amorphous SiO2 film surface with an areal OH density of 4.1/nm², trimethylaluminium adsorbed on a full inhibitor layer of bis(dimethylamino)dimethylsilane (bound by SiMe2(NMe2)2 + H* → SiC4H12N* + C2H7N; 2.1 per nm²), 1.45 nm² cell by r²SCAN+rVV10 (remark: one patch of a glass that a learned potential made; the slab has a lower form) -> shortest aluminum–nitrogen distance, from the molecule to an inhibitor 2.09 Å, Al height of the precursor above the pristine layer's top heavy atom 1.8 Å, adsorbate net charge from Bader analysis 0.00 e